an O vacancy near the interface of amorphous SiO2 on amorphous InGaZnO4 (model 2), 2.3 Å into the amorphous InGaZnO4 from interface 1, total charge +2, reaction: H in the O vacancy + H on a nearby anion → the vacancy + H2 by HSE06 (remark: one path at one site in one model; an end point may not be fully relaxed; may include a change elsewhere in the stack; the path dips below its start; the reactants have a lower arrangement; no saddle lies above both ends; not checked against measurements) => E_a,fwd 1.13 eV